1. V2WRe (space group P4/mmm): the Boltzmann equation for a metal (on r2SCAN's electron-phonon coupling, with PBEsol's spin-orbit correction) electronic mean free path ℓ at room temperature from r²SCAN, with any spin–orbit coupling correction included 19.8 nm, resistivity due to electron-phonon scattering at room temperature 5.09 μΩ·cm, electrical resistivity of a square nanowire 8 nm wide at room temperature (r2SCAN, with any SOC correction) 18.8 μΩ·cm, τ_Drude (300 K, r2SCAN, SOC-corrected where applicable) 22.4 fs, r2SCAN electrical resistivity anisotropy ratio (max/min, including any SOC correction) 1.03, phonon-limited resistivity at room temperature along the most conductive direction (r2SCAN, with any spin-orbit correction) 5.03 μΩ·cm
2. Sc4TiN4 (space group I4/m): phonons alone in r2SCAN, at 300 K electronic mean free path ℓ at room temperature from r²SCAN, with any spin–orbit coupling correction included 7.8 nm, resistivity due to electron-phonon scattering at room temperature 30.54 μΩ·cm
3. PtTe2 (space group P-3m1): the Boltzmann equation for a metal (on r2SCAN's electron-phonon coupling, with PBEsol's spin-orbit correction) electronic mean free path ℓ at room temperature from r²SCAN, with any spin–orbit coupling correction included 7.5 nm, r2SCAN electron-phonon resistivity at room temperature, SOC-corrected where applicable 38.22 μΩ·cm, electrical resistivity of a square nanowire 8 nm wide at room temperature (r2SCAN, with any SOC correction) 67.3 μΩ·cm, τ_Drude (300 K, r2SCAN, SOC-corrected where applicable) 11.2 fs, ratio of the resistivity along the least conductive direction to that along the most conductive 1.00, smallest principal value of the phonon-limited resistivity tensor at room temperature 38.10 μΩ·cm
4. rock-salt ScSe: phonons alone in r2SCAN, at 300 K electronic mean free path ℓ at room temperature from r²SCAN, with any spin–orbit coupling correction included 1.8 nm, r2SCAN electron-phonon resistivity at room temperature, SOC-corrected where applicable 55.80 μΩ·cm
5. ScZr4N5 (space group I4/m): phonons alone in r2SCAN, at 300 K electronic mean free path ℓ at room temperature from r²SCAN, with any spin–orbit coupling correction included 6.1 nm, resistivity due to electron-phonon scattering at room temperature 15.19 μΩ·cm
6. As3Se2 (space group R-3m): phonons alone in r2SCAN, at 300 K (remark: relaxed again to a c axis 7% longer than its try's) electronic mean free path ℓ at room temperature from r²SCAN, with any spin–orbit coupling correction included 4.3 nm, resistivity due to electron-phonon scattering at room temperature 68.18 μΩ·cm
7. YB2C2 (space group Pbam): phonons alone in r2SCAN, at 300 K electronic mean free path ℓ at room temperature from r²SCAN, with any spin–orbit coupling correction included 10.9 nm, resistivity due to electron-phonon scattering at room temperature 17.15 μΩ·cm
8. Sc2GaAl5 (space group Pmmm): phonons alone in r2SCAN, at 300 K electronic mean free path ℓ at room temperature from r²SCAN, with any spin–orbit coupling correction included 19.1 nm, r2SCAN electron-phonon resistivity at room temperature, SOC-corrected where applicable 7.53 μΩ·cm
9. BaMg4Ag (space group Pmma): phonons alone in r2SCAN, at 300 K electronic mean free path ℓ at room temperature from r²SCAN, with any spin–orbit coupling correction included 6.4 nm, r2SCAN electron-phonon resistivity at room temperature, SOC-corrected where applicable 30.25 μΩ·cm
10. Pt3Sn2Bi (space group Cmcm): the Boltzmann equation for a metal (on r2SCAN's electron-phonon coupling, with PBEsol's spin-orbit correction) electronic mean free path ℓ at room temperature from r²SCAN, with any spin–orbit coupling correction included 5.5 nm, resistivity due to electron-phonon scattering at room temperature 40.22 μΩ·cm, electrical resistivity of a square nanowire 8 nm wide at room temperature (r2SCAN, with any SOC correction) 62.2 μΩ·cm, τ_Drude (300 K, r2SCAN, SOC-corrected where applicable) 7.2 fs, r2SCAN electrical resistivity anisotropy ratio (max/min, including any SOC correction) 1.33, phonon-limited resistivity at room temperature along the most conductive direction (r2SCAN, with any spin-orbit correction) 36.58 μΩ·cm
11. TiGeSi (space group C2/c): phonons alone in r2SCAN, at 300 K electronic mean free path ℓ at room temperature from r²SCAN, with any spin–orbit coupling correction included 10.9 nm, r2SCAN electron-phonon resistivity at room temperature, SOC-corrected where applicable 13.20 μΩ·cm
12. Sc2Mg12N3 (space group P3m1): phonons alone in r2SCAN, at 300 K electronic mean free path ℓ at room temperature from r²SCAN, with any spin–orbit coupling correction included 11.5 nm, r2SCAN electron-phonon resistivity at room temperature, SOC-corrected where applicable 23.16 μΩ·cm
13. kotulskite (PdTe) (space group P63/mmc): the Boltzmann equation for a metal (on r2SCAN's electron-phonon coupling, with PBEsol's spin-orbit correction) electronic mean free path ℓ at room temperature from r²SCAN, with any spin–orbit coupling correction included 4.0 nm, r2SCAN electron-phonon resistivity at room temperature, SOC-corrected where applicable 34.50 μΩ·cm, electrical resistivity of a square nanowire 8 nm wide at room temperature (r2SCAN, with any SOC correction) 39.0 μΩ·cm, τ_Drude(300 K) 5.0 fs, r2SCAN electrical resistivity anisotropy ratio (max/min, including any SOC correction) 1.45, phonon-limited resistivity at room temperature along the most conductive direction (r2SCAN, with any spin-orbit correction) 27.40 μΩ·cm